{"compound": "Ba2InF7", "space_group": "Pna21", "method": "r²SCAN", "magnetization M [μ_B/atom]": 0.00}
{"compound": "NiHfSe4", "space_group": "P63/mmc", "method": "r2SCAN+rVV10", "magnetization M [μ_B/atom]": 0.00}